Calculated properties

Compound	Symmetry	Theory	Result
C15H14N2O4	No. 15	r2SCAN+rVV10	electron density-of-states effective mass 7.7 m_e; 300 K effective density of conduction-band states N_C 5.4e+20 cm^-3; energy separation to the next conduction band 0.00 eV; m_h 8.8 m_e; m_h* (DOS) 8.0 m_e; VB effective density of states at room temperature 5.6e+20 cm^-3
LiFe2Cl6	No. 5	r2SCAN+U+rVV10	electron density-of-states effective mass 14 m_e; 300 K effective density of conduction-band states N_C 1.2e+21 cm^-3; spacing of the two lowest conduction bands in the spin channel of the CBM 0.02 eV; m_h 34 m_e; m_h* (DOS) 16 m_e; VB effective density of states at room temperature 1.6e+21 cm^-3
La2HgO4	C2/m	r²SCAN	electron density-of-states effective mass 1.5 m_e; 300 K effective density of conduction-band states N_C 4.7e+19 cm^-3; energy separation to the next conduction band 1.19 eV; m_h 5.8 m_e; m_h* (DOS) 11 m_e; VB effective density of states at room temperature 9.1e+20 cm^-3
RbCdScCl6	P-31c	r2SCAN+rVV10	electron density-of-states effective mass 5.0 m_e; 300 K effective density of conduction-band states N_C 2.8e+20 cm^-3; energy separation to the next conduction band 0.00 eV; m_h 11 m_e; m_h* (DOS) 16 m_e; VB effective density of states at room temperature 1.6e+21 cm^-3
RbCeAuTe3	No. 63	r2SCAN+rVV10	electron density-of-states effective mass 33 m_e; 300 K effective density of conduction-band states N_C 4.9e+21 cm^-3; energy separation to the next conduction band 0.00 eV; m_h 1.1 m_e; m_h* (DOS) 2.3 m_e; VB effective density of states at room temperature 8.5e+19 cm^-3
Co3O2(BO3) ludwigite	-	r2SCAN+U	electron density-of-states effective mass 1.4 m_e; 300 K effective density of conduction-band states N_C 4.1e+19 cm^-3; spacing of the two lowest conduction bands in the spin channel of the CBM 0.04 eV; exchange splitting between the conduction band minima of the two spin channels 0.19 eV; m_h 1.9 m_e; m_h* (DOS) 1.2 m_e
C21H19N3O4	No. 1	r2SCAN+rVV10	electron density-of-states effective mass 7.0 m_e; 300 K effective density of conduction-band states N_C 4.7e+20 cm^-3; energy separation to the next conduction band 0.02 eV; m_h 12 m_e; m_h* (DOS) 10 m_e; VB effective density of states at room temperature 8e+20 cm^-3
Ag4TeSe2	P1	r²SCAN	electron density-of-states effective mass 0.41 m_e; 300 K effective density of conduction-band states N_C 6.6e+18 cm^-3; energy separation to the next conduction band 0.24 eV; m_h 0.94 m_e; m_h* (DOS) 2.3 m_e; VB effective density of states at room temperature 8.7e+19 cm^-3
AgHf(BO3)2	No. 15	r²SCAN	electron density-of-states effective mass 9.6 m_e; 300 K effective density of conduction-band states N_C 7.5e+20 cm^-3; spacing of the two lowest conduction bands in the spin channel of the CBM 0.00 eV; m_h 4.5 m_e; m_h* (DOS) 5.0 m_e; VB effective density of states at room temperature 2.8e+20 cm^-3
K3CeU2O9	No. 156	r2SCAN+U	electron density-of-states effective mass 30 m_e; 300 K effective density of conduction-band states N_C 4.1e+21 cm^-3; spacing of the two lowest conduction bands in the spin channel of the CBM 0.02 eV; exchange splitting between the conduction band minima of the two spin channels 0.02 eV; m_h* (DOS) 25 m_e; VB effective density of states at room temperature 3.2e+21 cm^-3
WMoO6	P21/c	r²SCAN	electron density-of-states effective mass 1.0 m_e; 300 K effective density of conduction-band states N_C 2.5e+19 cm^-3; energy separation to the next conduction band 0.00 eV; m_h 4.0 m_e; m_h* (DOS) 8.8 m_e; VB effective density of states at room temperature 6.5e+20 cm^-3
olivine-type LiMnAsO4	-	r2SCAN+U	electron density-of-states effective mass 0.47 m_e; 300 K effective density of conduction-band states N_C 8.1e+18 cm^-3; spacing of the two lowest conduction bands in the spin channel of the CBM 1.14 eV; m_h 13 m_e; m_h* (DOS) 11 m_e; VB effective density of states at room temperature 9.4e+20 cm^-3
LaBiOS2	No. 129	r2SCAN+rVV10	electron density-of-states effective mass 1.2 m_e; 300 K effective density of conduction-band states N_C 3.1e+19 cm^-3; energy separation to the next conduction band 0.00 eV; m_h 0.24 m_e; m_h* (DOS) 1.2 m_e; VB effective density of states at room temperature 3.2e+19 cm^-3
RbCrP2Se5S2	No. 5	r2SCAN+rVV10	electron density-of-states effective mass 8.3 m_e; 300 K effective density of conduction-band states N_C 6e+20 cm^-3; spacing of the two lowest conduction bands in the spin channel of the CBM 0.01 eV; m_h 7.4 m_e; m_h* (DOS) 8.8 m_e; VB effective density of states at room temperature 6.5e+20 cm^-3
K3Na3SnBr8	No. 166	r2SCAN+rVV10	electron density-of-states effective mass 0.91 m_e; 300 K effective density of conduction-band states N_C 2.2e+19 cm^-3; energy separation to the next conduction band 0.56 eV; m_h 2.6 m_e; m_h* (DOS) 8.0 m_e; VB effective density of states at room temperature 5.7e+20 cm^-3
Ce3Si2S8Cl	No. 15	r²SCAN	electron density-of-states effective mass 33 m_e; 300 K effective density of conduction-band states N_C 4.8e+21 cm^-3; spacing of the two lowest conduction bands in the spin channel of the CBM 0.00 eV; m_h* (DOS) 31 m_e; VB effective density of states at room temperature 4.3e+21 cm^-3; valence-band separation E_v1 − E_v2 within the VBM spin channel 0.00 eV